First-principles data

| Formula | Space group | System | Theory | Remark | Result |
|---|---|---|---|---|---|
| aqueous reaction HOOCCOOH + Ga(OH)2(NHGa(OH)2(H2O))(H2O) → Ga(OH)2(OC(O)(C(O)(OH)))(H2O) + Ga(OH)2(NH2)(H2O) | - | undissociated molecules at 1 mol/L in pure water, no explicit solvent | ωB97M-V/C-PCM//B3LYP-D4 | checked against only a few measurements | change in Gibbs energy on reaction at 25 °C -30.5 kJ mol⁻¹ |
| freestanding (-101)-oriented monoclinic ZrO2 (P21/c) thin film with a thickness of 8 cation layers | - | with 1 × (O replaced by 2 F) on each face per 35 Å² cell | r2SCAN+rVV10 | not checked against measurements; the k-mesh can miss a band edge | mean IE of the two faces 8.62 eV; EA (average of both surfaces) 4.31 eV; calculated E_gap (counting any surface states) 4.31 eV |
| the aqueous cleavage of the Si-O bond of Si(OSiH3)3-OSiH3 (a cluster model of SiO2) by water (helped by H3PO4) | - | 3 further explicit waters, etchant at 1 mol/L, direct path with no adduct | r2SCAN-D4/SMD//B3LYP-D4 | this method missed its lab check | ΔG_RC relative to isolated reactants (T = 25 °C) 27.6 kJ mol⁻¹; ΔG(separated reactants → TS, 25 °C) for concerted Si–O bond formation and cleavage with 4 H transfers 83.0 kJ mol⁻¹; product-complex free energy at 25 °C, referenced to the free reactants 28.5 kJ mol⁻¹ |
| ZnO (zinc oxide) | - | N–vacancy complex (N_O–V_Zn), charge 0, spin 1/2, about C1 symmetry, nucleus: Zn with 3 O at 1.96 to 1.99 Å and 1 N at 1.99 Å, 1.99 Å from the atom with the most spin | hybrid DFT (HSE06) | this charge is never the stable one; the sign means little, as η is near 1 | ⁶⁷Zn quadrupolar coupling constant C_Q 17.3 MHz; nuclear quadrupole coupling asymmetry η 0.96 |
| SiO2 (amorphous, free surface OH: 1.4 nm⁻²) | - | etch step (*O)3SiF + HF(g) + H2O(g) → (*O)2SiF2 + *OH + H2O(g) (HF breaking the Si-O back bond, with H2O as the proton's relay), at the Si that starts bonded to F at 1.58, O at 1.62, O at 1.64 and O at 1.66 Å, whose 1.66 Å bond breaks, 1.45 nm² cell | HSE06-D3(BJ)//r2SCAN+rVV10 with a ωB97M-V cluster correction | r2SCAN+rVV10 missed its lab check on barriers; one patch of a glass that a learned potential made; one site of one small amorphous model; other bonds change too; the surface is metastable, as it has a lower form | overall E_a (max. rise from any state to a later one, incl. desorption) 0.47 eV |
| tBuOH adsorbed on bare Rh(111) | - | coverage 1.01 per nm², intact | rev-vdW-DF2 | - | length of the shortest adsorbate-to-surface O-Rh bond 2.24 Å |
| CoSi2 film grown by thermal ALD from successive Co(CO)3(NO), SiCl4 and H2 exposures, in that order, on Si-terminated CoSi2(111) | - | doses: 10 Pa for 2 s then 100 Pa for 10 s then 100 Pa for 10 s, with 5 s purges | a mean-field microkinetic model on r2SCAN+rVV10//rev-vdW-DF2 (worse than guessing on published processes) | this model missed its lab check; the model has no sink for the precursor's carbon, so any that stays limits growth; no growth of CoSi2, with solid Si3N4 favoured; that may be false, as this functional puts deposition too far uphill | net Co GPC at 200 °C 0.00 atoms/nm²; net Si GPC at 200 °C 0.00 atoms/nm² |
| bare TiN (100) substrate | - | C atom (bonded to 2 H and 2 C; 3.2 Å above the adsorbate-free surface's top heavy atom) of intact adsorbed butanal, coverage 0.86 per nm² | RPBE ΔSCF on r2SCAN+rVV10 geometries | its lab check passed, but had no case like this; the hole is probably overscreened in this small cell | E_B(C 1s) (E_F = 0, calibrated to one experimental line) 285.17 eV |
| wurtzite GaN | P63mc | Al on Ga's site next to interstitial N, charge -1, C1 symmetry, local vibrational mode: the 4th highest of 8, mostly of atoms other than the defect's N and Al | DFT (r2SCAN) | may lie within the host's longitudinal optical band | harmonic vibrational frequency 758 cm^-1 |
| a-InGaZnO4 | - | H atom (neighbours Zn at 1.65 Å (which has 3 O), Zn at 1.82 Å (3 O); nearest O at 2.68 and 2.74 Å) at an O vacancy holding one H (charge 0; as H on metal; the missing O was bonded to 1 In and 3 Zn; nearest metals Zn at 1.7 Å, Zn at 1.9 Å, Zn at 2.6 Å, In at 2.7 Å and Ga at 3.2 Å) | LAK on r2SCAN geometries | not checked against measurements; a learned potential made the glass; this form is never the stable one in HSE06 | isotropic hyperfine constant A_iso of ¹H 3.4 MHz; ¹H A-tensor principal value (smallest by absolute value) 2.3 MHz; intermediate-magnitude principal value of the ¹H hyperfine tensor 2.6 MHz; largest-magnitude principal value of the ¹H hyperfine tensor 5.3 MHz |
| H-capped silicon (100)-(2×1) surface, one H on each atom of the dimers | - | reaction Si-H* + SiH2I2 → Si-SiH2I* + HI, 1.18 nm² cell, gas at 10 Pa | transition-state theory on r2SCAN+rVV10 | this method missed its lab check on sticking probabilities; an upper limit; other bonds change too; the saddle may be that of another motion; with estimated vibrations | lg(A/s⁻¹) for the forward reaction of the adsorbed reactant, T = 250 °C 13.0; base-10 logarithm of the unimolecular rate constant from the adsorbed state in s⁻¹ at 250 °C -2.2 |
| gaseous ReBr2 | - | name: rhenium dibromide | ωB97X-D3(BJ) | - | zero-point vibrational energy (ZPVE) 0.038 eV |